First-principles data

compound & space group & case & theory & remark & result & experiment \\
\hline
SrSbAsO6 & P312 & (11-20) surface, 10.2 Å film & r2SCAN & - & E_vac − E_CBM 4.45 eV & - \\
LN-type O3TiZn & - & - & GW (G0W0@PBE) & - & theoretical largest gap near EF 4.998 eV; theoretical energy gap between occupied and unoccupied states 4.998 eV & O3TiZn (R-3): band gap = 3.06 eV \\
ordered Ru2Si0.25Ge0.75 & Pm & - & BEEF-vdW & - & electronic DOS in a window of about ±0.4 eV centered on the Fermi energy 0.919 states/eV per atom; mixing energy relative to Ru2Si and Ru2Ge in the Pnma structure 4.469 meV/atom & - \\
Al2Mn2V3 & R-3m & neutral vacant vanadium site (4-fold site), vs. pure elements, 28 atoms/cell & r2SCAN & doubtful: the cells may be in different spin or electronic states, so their differences needn't come from the stated change & ΔEf 1.28 eV & - \\
ordered Zr0.625Ti0.375N & P2/m & neutral H in an interstitial position, vs. pure elements, 32 atoms/cell & LDA & doubtful: it includes the strain energy of another functional's geometry & ΔEf 1.19 eV & - \\
Hg4Ag4Pd & I4/mmm & - & r2SCAN & - & density ρ 12.88 g/cm^3; average nearest-neighbor distance ⟨dNN⟩ 2.866 angstrom; lattice parameter along the a axis 8.958 angstrom; c-axis length 4.306 angstrom; average distance from Ag to its 12 nearest neighbors 2.984 angstrom; average distance from Pd to its 12 nearest neighbors 2.928 angstrom & - \\
Au7Bi & Fm-3m & neutral Au-on-Bi antisite defect, 32-site supercell, μ_Au at the Au-rich limit & PET-OMAD-S (machine-learned potential) & - & ΔEf -0.02 eV & - \\
Li3YAs2 & P-3m1 & (11-20) surface, 12.6 Å film & HSE06 & - & theoretical E_gap 1.17 eV & - \\